clean (0001) surface of ruthenium in comparison with amorphous SiO2 bearing 4.1 OH per square nanometer, initial uptake of tricarbonyl(trimethylenemethane)ruthenium after the inhibitor trimethoxy(propyl)silane (100 Pa; a full layer wherever it stays), precursor at 10 Pa by transition-state theory on optB88-vdW//r²SCAN+rVV10 (no better than guessing on published processes) (remark: r2SCAN+rVV10 missed its lab check on sticking probabilities; first steps on ideal surfaces, not a film's selectivity; one patch of a glass that a learned potential made; the reference surface relaxed to a lower form; the slab has a lower form; this approach missed its lab check on selectivity; uptake on Ru(0001) may be too high) → orders of magnitude by which uptake on Ru(0001) is faster than on SiO2 at 150 °C -3.3, orders of magnitude by which uptake on Ru(0001) is faster than on SiO2 at 250 °C 8.7, orders of magnitude by which uptake on Ru(0001) is faster than on SiO2 at 350 °C 7.4